formula  symmetry  method  remark  result  measured
V₂B₂C  R3̄m  r2SCAN  -  formation enthalpy -0.6 eV atom⁻¹  -
pseudobrookite-type Sc₂TiO₅  -  HSE06  -  calculated Eg 4.9 eV  -
Na₂NiTcO₄  P2/m  r2SCAN+U  the magnetic order is undecided  net magnetization 0.0 Bohr magnetons per atom  -
LaRuSi  P4/nmm  r2SCAN+rVV10, from the Fermi surface  -  average plasma frequency ωp 3.58 eV  -
MnWO₄  Cc  r2SCAN+U  -  maximum local magnetic moment 4.07 Bohr magnetons; magnetization 0.00 T; E(lowest non-FM order) − E(FM) -12.6 meV per magnetic atom  MnWO4 (P2/c): ordered moment 4.42 μB (for Mn)
RbMnBr3  Pm-3m  r2SCAN+U+rVV10  -  maximum local magnetic moment 4.51 Bohr magnetons; magnetization 0.00 T; E(lowest non-FM order) − E(FM) -37 meV per magnetic atom  RbMnBr3 (CsNiCl3 type, P63/mmc): ordered moment 3.6 μB (for Mn, extrapolated to 0 K, neutron diffraction)
BaCrO₃  I4/mcm  r2SCAN  -  net magnetization 0.0 Bohr magnetons per atom  -
PbBeF₆  R3̄  PBEsol  -  cell volume per atom 12 Å³/atom  -
Mn₂IrIn  P4/mmm  r2SCAN  -  cell volume per atom 16 Å³/atom  -
Tl₃LuV₂O₈  P3̄m1  PET-MAD, harmonic (on a structure that the potential relaxed and DFT didn't)  -  lowest Γ-point optical phonon frequency from a machine-learned potential (negative if imaginary) -17 cm^-1; highest zone-centre mode wavenumber from an ML force field neglecting LO/TO splitting 880 cm^-1; MLIP-predicted frequency of the softest cell-doubling mode (negative for an unstable mode) -50 cm^-1; MLIP minimum phonon frequency ω_min (negative if imaginary, otherwise 0) -50 cm^-1; MLIP maximum phonon frequency 947 cm^-1  -
Ti3Fe2CoAs3  Amm2  r2SCAN  -  cell volume per atom 14 Å³/atom  -
TiB  I41/amd  r2SCAN  -  ρ 4.61 g/cm³; E_hull (compound itself excluded from the hull) 32 meV/atom; cohesive energy Ec 6.30 eV atom⁻¹; total density of states (TDOS) at EF 0.43 per eV per atom  TiB (Pnma): density 4.5 g/cm³, cohesive energy 279 kcal/mol (298 K)